Simulation summary

compound  symmetry  system  functional  remark  result
ScGa2AlO6  R3, #146  -  DFT-PBEsol  -  bulk modulus B 209 GPa
WMo  Cmme, #67  +2% isotropic strain within the (010) plane  EAM (force field)  without LO-TO splitting  highest Γ-point phonon frequency 254 cm-1